Crystal  Symmetry  System  Functional  Remark  Volume change per Mg atom (from the pure host) [Å³]
Ge  Fd-3m, #227  ordered alloy with Mg substituting for 1 of 16 Ge atoms, charge-neutral Ge<sub>15</sub>Mg cell with F-43m symmetry  DFT-r2SCAN  good to about 1 Å³  10.3